Within PBE, tetragonal ordered AlP₀.₅As₀.₅ [P-4m2, No. 115] is found to have a calculated band gap of 1.28 eV.
monoclinic ordered YSc₀.₅In₀.₅N₂ [P2/m, No. 10] was studied in PET-OMAD-S+D3(BJ) (machine-learned potential), where its lowest optical phonon at the zone centre (negative if imaginary) equals 112.7 cm⁻¹.
monoclinic Fe₃CoNi₈ [P2/m, No. 10] (+1.5% (010) biaxial strain) was studied in LDA, where its calculated band gap equals 0.00 eV.
monoclinic ZrTa₂N₃ [C2/m, No. 12] (+0.75% strain applied along the [001] axis) was studied in PET-OMat-S (machine-learned potential), where its volume equals 11.3 Å³ per atom.